{"formula": "zinc metagermanate (ZnGeO3)", "sg": "No. 62", "case": "(001) face, film thickness 10.0 Å", "xc": "DFT (PBEsol)", "CBM depth below vacuum [eV]": 5.72}
{"formula": "Cs2Ni3S4", "sg": "Fmmm", "case": "(110) surface, 5.0 Å film", "xc": "HISS", "remark": "doubtful: the cells may differ in a second way, such as a distortion that only some of them made, so their differences needn't come from the stated change", "CBM depth below vacuum [eV]": 2.76}